First-principles data

| Crystal | Space group | Method | Result |
|---|---|---|---|
| Ag2Zn6Ga3 | P-1 | r2SCAN | mean Bader basin volume V_Bader of Ag 18.1 Å³; mean Bader basin volume V_Bader of Zn 14.6 Å³; mean Bader basin volume V_Bader of Ga 16.7 Å³ |
| K3CeSc3Se8 | R-3m | r2SCAN+rVV10 | mean Bader basin volume V_Bader of K 21.5 Å³; mean Bader basin volume V_Bader of Ce 19.1 Å³; mean Bader basin volume V_Bader of Sc 10.9 Å³; mean Bader basin volume V_Bader of Se 37.2 Å³ |